Relaxed structures from a DFT study of these cases:
- the reaction Ga(CO)* + CO(g) → Ga(CO)2* at a top Ga atom (originally bonded to 5 F) on GaF3(01-12) at its fivefold site
- the reaction Ga(CO)2* + 3 F* → Ga vacancy + GaF3(CO)2(g) at a top Ga atom (originally bonded to 5 F) on GaF3(01-12) at its fivefold site
- the reaction Ga* + 3 F* → Ga vacancy + GaF3(g) at a top Ga atom (originally bonded to 5 F) on GaF3(01-12) at its fivefold site
- the reaction Ga* + 3 F* + 2 CO(g) → Ga vacancy + GaF3(CO)2(g) at a top Ga atom (originally bonded to 5 F) on GaF3(01-12) at its fivefold site
- the vacancy left by removing a top Ga atom (originally bonded to 5 F) and 3 F on GaF3(01-12) at its fivefold site
- the etch reaction GaF3(s) + 2 CO(g) → GaF3(CO)2(g) of bulk GaF3 (R-3c)
- a top Ga atom (originally bonded to 5 F) carrying 1 CO on GaF3(01-12) at its fivefold site
- a top Ga atom (originally bonded to 5 F) carrying 2 CO on GaF3(01-12) at its fivefold site

They can include metastable forms and reference structures, such as a clean host or a free molecule. Learned potentials proposed many of the starting structures, and made any amorphous part.

A slab (C2F144Ga48O2), relaxed in r2SCAN+rVV10 with the first 56 atoms held:
196
Lattice="14.2072 0 0 0.9766 14.1736 0 0 0 30" pbc="T T F"
F 6.819 0.623 6
F 13.922 0.623 6
F 3.511 4.167 6.001
F 10.614 4.166 6
F 7.306 7.71 6
F 14.411 7.71 6
F 3.999 11.253 6
F 11.103 11.253 6
F 2.131 0.551 7.268
F 9.235 0.551 7.268
F 4.355 1.89 7.332
F 11.459 1.89 7.331
F 5.927 4.095 7.269
F 13.031 4.095 7.268
F 1.047 5.433 7.332
F 8.151 5.433 7.331
F 2.62 7.638 7.269
F 9.723 7.638 7.268
F 4.843 8.977 7.332
F 11.947 8.977 7.331
F 6.415 11.182 7.269
F 13.519 11.181 7.269
F 1.536 12.52 7.332
F 8.639 12.52 7.331
Ga 0.254 0.226 7.605
Ga 7.357 0.226 7.605
Ga 4.05 3.77 7.606
Ga 11.153 3.77 7.605
Ga 0.742 7.313 7.606
Ga 7.846 7.313 7.605
Ga 4.538 10.857 7.606
Ga 11.642 10.857 7.605
Ga 3.792 0.278 8.02
Ga 10.896 0.278 8.02
Ga 0.484 3.821 8.02
Ga 7.588 3.821 8.02
Ga 4.28 7.365 8.02
Ga 11.384 7.365 8.02
Ga 0.973 10.908 8.02
Ga 8.076 10.908 8.02
F 7.137 2.047 8.249
F 14.241 2.047 8.249
F 2.252 3.317 8.225
F 9.355 3.317 8.225
F 3.829 5.591 8.25
F 10.933 5.591 8.249
F 6.048 6.86 8.226
F 13.151 6.86 8.225
F 7.626 9.134 8.249
F 14.729 9.134 8.25
F 2.74 10.403 8.226
F 9.844 10.403 8.225
F 4.318 12.678 8.249
F 11.421 12.678 8.249
F 6.536 13.947 8.225
F 13.639 13.947 8.225
F 11.687 3.415 9.446
F 4.582 3.456 9.467
F 1.249 7.024 9.525
F 8.317 7.017 9.5
F 5.065 10.537 9.471
F 12.167 10.533 9.454
F 1.731 14.113 9.488
F 8.852 14.072 9.461
F 3.434 0.892 9.708
F 10.514 0.88 9.706
F 7.199 4.425 9.706
F 14.304 4.412 9.705
F 3.94 7.98 9.714
F 10.972 7.98 9.684
F 7.714 11.496 9.718
F 14.809 11.486 9.708
F 9.562 4.411 10.821
F 11.933 5.754 10.815
F 13.342 7.95 10.767
F 5.765 0.901 10.854
F 12.863 0.914 10.919
F 1.003 2.235 10.902
F 8.109 2.244 10.862
F 2.471 4.417 10.855
F 4.832 5.8 10.923
F 1.545 9.338 10.854
F 2.964 11.539 10.897
F 10.067 11.513 10.872
F 5.32 12.883 10.883
F 12.374 12.867 10.872
F 6.266 7.983 10.976
F 8.615 9.317 10.955
Ga 7.562 0.47 11.206
Ga 4.268 4.019 11.213
Ga 11.373 3.996 11.178
Ga 4.763 11.11 11.214
Ga 11.875 11.081 11.208
Ga 0.457 0.459 11.284
Ga 8.08 7.541 11.298
Ga 0.929 7.585 11.339
Ga 11.645 7.539 11.412
Ga 4.028 0.484 11.481
Ga 11.114 0.469 11.466
Ga 0.713 4.009 11.458
Ga 7.825 4.015 11.459
Ga 4.5 7.583 11.484
Ga 1.212 11.068 11.484
Ga 8.322 11.111 11.484
F 9.845 7.039 11.739
F 15.04 12.91 11.739
F 2.235 0.053 11.805
F 9.299 0.057 11.822
F 10.811 2.302 11.82
F 6.011 3.601 11.837
F 13.109 3.588 11.842
F 11.364 9.366 11.797
F 6.513 10.688 11.834
F 13.602 10.676 11.836
F 8.007 12.942 11.835
F 3.741 2.314 11.853
F 0.444 5.791 11.864
F 7.522 5.821 11.86
F 2.749 7.139 11.879
F 4.239 9.407 11.874
F 10.988 4.65 12.936
F 7.177 1.13 12.972
F 3.877 4.67 13.002
F 14.74 8.152 12.986
F 4.431 11.74 13
F 11.519 11.656 13.022
F 0.181 1.07 13.087
F 7.771 8.077 13.121
F 11.596 0.071 13.216
F 1.296 3.613 13.224
F 8.387 3.685 13.219
F 12.233 7.149 13.159
F 1.687 10.698 13.249
F 8.898 10.837 13.235
F 4.562 0.161 13.254
F 5.025 7.303 13.332
F 10.214 8.381 13.838
F 2.083 13.02 13.857
F 11.919 2.396 14.338
F 9.556 1.103 14.397
F 6.306 4.625 14.398
F 8.826 6.007 14.441
F 6.822 11.742 14.371
F 4.859 2.476 14.457
F 13.37 4.429 14.546
O 2.7 8.558 14.526
F 13.869 11.811 14.53
F 9.172 13.144 14.496
F 2.491 0.954 14.554
Ga 11.537 4.162 14.597
F 5.462 9.575 14.609
Ga 7.769 0.768 14.657
Ga 4.509 4.259 14.653
F 1.357 5.872 14.721
Ga 5.053 11.403 14.674
Ga 12.095 11.36 14.719
Ga 0.719 0.455 14.811
Ga 8.671 7.845 14.788
F 12.409 9.518 14.849
Ga 11.677 7.725 14.884
Ga 11.326 0.688 15.044
Ga 0.97 4.028 15.034
Ga 8.116 4.283 15.047
Ga 1.582 11.612 14.996
Ga 4.302 0.712 15.124
Ga 5.207 7.742 15.131
Ga 8.599 11.384 15.076
C 1.884 8.221 15.218
F 13.143 0.279 15.282
F 11.382 5.85 15.297
F 6.157 0.295 15.391
F 7.6 2.44 15.414
F 9.929 3.74 15.376
F 2.852 3.858 15.446
F 4.436 5.945 15.428
F 8.197 9.536 15.375
F 10.432 10.94 15.425
F 3.402 11.03 15.366
F 0.584 2.275 15.527
F 6.945 7.352 15.525
F 4.911 13.044 15.509
F 11.846 13.036 15.468
F 13.327 7.32 15.659
F 1.049 10.271 16.022
F 10.168 7.824 16.084
F 1.819 13.192 16.139
Ga 0.793 6.75 16.361
F 10.998 1.321 16.639
F 7.723 4.853 16.647
F 4.382 8.216 16.594
F 4.011 1.363 16.718
F 0.505 4.84 16.693
F 8.146 11.905 16.678
C 2.72 6.246 17.493
F 14.671 7.422 17.935
O 3.398 5.952 18.334
